Task: estimate the HSE06 hybrid DFT result for interstitial oxygen in GeO [Pca2_1] (remark: further charges may be stable).
Answer: transition level above valence band (0/-2) 1.49 eV and transition level below conduction band (0/-2) 1.22 eV